DFT results

With optB88-vdW, we obtain for tetragonal Sr-Zn-Ag-Ga compound SrZn2AgGa in #107 a theoretical energy band gap of 0.00 eV.

Calculations on orthorhombic Hf2N2Se in #71 with DFT-HSE06 yield a theoretical energy band gap of 2.89 eV.

Calculations on BeTe in P42/mnm (-2% uniaxial strain along [110]) with MVS yield a theoretical energy band gap of 2.51 eV. Experimentally, unstrained BeTe (F-43m) has a band gap of 2.8 eV.

With DFT-PBEsol, we obtain for rhombohedral scandium aluminum nitride (ScAlN2) in #160 (3 GPa) a theoretical energy band gap of 2.95 eV.

With DFT-PBEsol, we obtain for trigonal francium calcium zinc iodide (Fr2CaZnI6) in #164 a theoretical energy band gap of 2.05 eV.

With evGW0@r2SCAN, we obtain for monoclinic strontium titanium fluoride (SrTiF5) in #15 a theoretical energy band gap of 5.95 eV.

Calculations on BaRu2P2 in Fmmm with DFT-PBEsol yield a theoretical energy band gap of 0.00 eV.

Calculations on orthorhombic Au-Cu compound Au3Cu5 in #65 with HISS+SOC yield a theoretical energy band gap of 0.00 eV.

With DFT-r2SCAN, we obtain for orthorhombic Al3GaC2O2 in #42 a theoretical energy band gap of 1.42 eV.

Calculations on orthorhombic Ba4SSe3 in #65 (-1.2% equibiaxial strain in (100)) with B1WC yield a theoretical energy band gap of 2.86 eV.

Calculations on zincblende cadmium(II) sulfide (+0.75% [111] uniaxial strain) with GW (G0W0 from HSE06) yield a theoretical energy band gap of 2.47 eV. Experimentally, unstrained CdS (cubic, F-43m) has a band gap of 2.5 eV (298 K).

Calculations on Ca6MgCd3InGa in I4mm with N12 yield a theoretical energy band gap of 0.00 eV.

Calculations on orthorhombic tantalum phosphide (Ta3P5) in #63 (+3% equibiaxial strain in (010)) with DFT (LDA) yield a theoretical energy band gap of 0.00 eV.

With DFT-PBEsol, we obtain for rhombohedral copper mercury oxide (Cu2HgO3) in #166 a theoretical energy band gap of 0.00 eV.

Calculations on orthorhombic Rh-Pt-Zn compound RhPt2Zn in #65 (biaxially strained by -4.5% in the (001) plane, cell otherwise fixed) with HSEsol yield a theoretical energy band gap of 0.00 eV.

Calculations on tetragonal Rh-Pd-Zn compound RhPd3Zn4 in #123 with HSEsol yield a theoretical energy band gap of 0.00 eV.

Calculations on rhombohedral calcium mercury oxide (CaHgO2) in #166 (uniaxially strained by +4.5% along [11-20], zero transverse strain) with DFT-HSE06 yield a theoretical energy band gap of 3.79 eV.

With DFT-PBEsol, we obtain for cubic Rh-Pd-Cu-Al compound RhPdCuAl in #216 (+2% equibiaxial strain in (111)) a theoretical energy band gap of 0.00 eV.

Calculations on rhombohedral As2SSe2 in #166 with HSE06+D3 yield a theoretical energy band gap of 0.96 eV. In experiments on As2SSe2 (amorphous), the optical gap is 1.62 eV (298 K, photon energy where absorption coefficient is about 8 cm-1, optical transmission).

With DD-RSH-CAM, we obtain for trigonal scandium indium nitride (ScIn2N3) in #156 a theoretical energy band gap of 1.56 eV.

With WC, we obtain for orthorhombic Pd-Ni-Au-In compound PdNiAuIn in #47 a theoretical energy band gap of 0.00 eV.

With DFT (LDA), we obtain for trigonal RhPI2 in #156 a theoretical energy band gap of 0.00 eV.

With BEEF-vdW, we obtain for hexagonal Sc-Pt-Zn compound ScPtZn in #189 a theoretical energy band gap of 0.00 eV.

Calculations on monoclinic PbMgCd2Zn2Se6 in #8 with evGW0@r2SCAN yield a theoretical energy band gap of 2.46 eV.